phenakite-type lithium selenate, temperature: 300 by r²SCAN → phonon thermal conductivity κ_ph in the direction where it is highest, from the Boltzmann equation with r2SCAN at room temperature 5.57 W m⁻¹ K⁻¹, isotopically pure average lattice thermal conductivity at room temperature (r2SCAN, BTE) 4.16 W m⁻¹ K⁻¹, r2SCAN BTE 4ph share of heat-carrying phonon scattering at room temperature 18 %, thermal-conductivity-weighted median phonon mean free path at room temperature from r2SCAN BTE calculations 46.5 nm
Ca₂F₆Hg in P3̄m1, temperature: 300 by r2SCAN+rVV10 → phonon thermal conductivity κ_ph in the direction where it is highest, from the Boltzmann equation with r2SCAN at room temperature 3.85 W m⁻¹ K⁻¹, lowest principal lattice thermal conductivity at room temperature from the phonon Boltzmann equation with r2SCAN force constants 2.94 W m⁻¹ K⁻¹, ratio of largest to smallest principal lattice thermal conductivity at room temperature from the phonon Boltzmann equation at the r²SCAN level 1.31, isotopically pure average lattice thermal conductivity at room temperature (r2SCAN, BTE) 3.55 W m⁻¹ K⁻¹, r2SCAN+vdW average phonon linewidth-to-frequency ratio at room temperature 4.9 %, off-diagonal share of the phonon thermal conductivity at room temperature (r2SCAN including dispersion interactions) 21 %
Cu₃HoS₃ in R3̄, temperature: 300 by r2SCAN+rVV10 → phonon thermal conductivity κ_ph in the direction where it is highest, from the Boltzmann equation with r2SCAN at room temperature 1.54 W m⁻¹ K⁻¹, isotopically pure average lattice thermal conductivity at room temperature (r2SCAN, BTE) 1.48 W m⁻¹ K⁻¹, r2SCAN BTE 4ph share of heat-carrying phonon scattering at room temperature 28 %, thermal-conductivity-weighted median phonon mean free path at room temperature from r2SCAN BTE calculations 18.5 nm
CsNa₂O₄Ta in P3₁21, temperature: 300 by r²SCAN → phonon thermal conductivity κ_ph in the direction where it is highest, from the Boltzmann equation with r2SCAN at room temperature 1.62 W m⁻¹ K⁻¹, isotopically pure average lattice thermal conductivity at room temperature (r2SCAN, BTE) 1.62 W m⁻¹ K⁻¹, r2SCAN BTE 4ph share of heat-carrying phonon scattering at room temperature 9 %, thermal-conductivity-weighted median phonon mean free path at room temperature from r2SCAN BTE calculations 23.0 nm
ThNF (thorium nitride fluoride) in P4/nmm, temperature: 300 by r²SCAN → phonon thermal conductivity κ_ph in the direction where it is highest, from the Boltzmann equation with r2SCAN at room temperature 9.45 W m⁻¹ K⁻¹, minimum over directions of the r2SCAN lattice thermal conductivity (LTC) at room temperature 3.59 W m⁻¹ K⁻¹, r2SCAN anisotropy ratio (max/min) of the lattice thermal conductivity κ_L at room temperature 2.6, isotopically pure average lattice thermal conductivity at room temperature (r2SCAN, BTE) 7.51 W m⁻¹ K⁻¹, mean relative phonon linewidth at room temperature (r2SCAN) 2.4 %, coherence fraction κ_C/(κ_P + κ_C) at room temperature from r2SCAN BTE calculations 4 %
CoPS in P213, temperature: 300 by r²SCAN → phonon thermal conductivity κ_ph in the direction where it is highest, from the Boltzmann equation with r2SCAN at room temperature 51.38 W m⁻¹ K⁻¹, lowest principal lattice thermal conductivity at room temperature from the phonon Boltzmann equation with r2SCAN force constants 51.38 W m⁻¹ K⁻¹, ratio of largest to smallest principal lattice thermal conductivity at room temperature from the phonon Boltzmann equation at the r²SCAN level 1.00, isotopically pure average lattice thermal conductivity at room temperature (r2SCAN, BTE) 53.18 W m⁻¹ K⁻¹, mean relative phonon linewidth at room temperature (BTE, r2SCAN) 0.1 %, coherence fraction κ_C/(κ_P + κ_C) at room temperature from r2SCAN BTE calculations 0.0 %
triclinic bismuth tantalate, temperature: 300 by r²SCAN → phonon thermal conductivity κ_ph in the direction where it is highest, from the Boltzmann equation with r2SCAN at room temperature 2.51 W m⁻¹ K⁻¹, isotopically pure average lattice thermal conductivity at room temperature (r2SCAN, BTE) 2.12 W m⁻¹ K⁻¹, r2SCAN BTE 4ph share of heat-carrying phonon scattering at room temperature 11 %, thermal-conductivity-weighted median phonon mean free path at room temperature from r2SCAN BTE calculations 9.3 nm
BaBr₅ClSr₂ in Pm, temperature: 300 by r²SCAN → phonon thermal conductivity κ_ph in the direction where it is highest, from the Boltzmann equation with r2SCAN at room temperature 0.62 W m⁻¹ K⁻¹, lowest principal lattice thermal conductivity at room temperature from the phonon Boltzmann equation with r2SCAN force constants 0.54 W m⁻¹ K⁻¹, ratio of largest to smallest principal lattice thermal conductivity at room temperature from the phonon Boltzmann equation at the r²SCAN level 1.15, isotopically pure average lattice thermal conductivity at room temperature (r2SCAN, BTE) 0.57 W m⁻¹ K⁻¹, mean relative phonon linewidth at room temperature (r2SCAN) 5.8 %, proportion of the phonon thermal conductivity due to interband tunnelling at room temperature in r2SCAN 37 %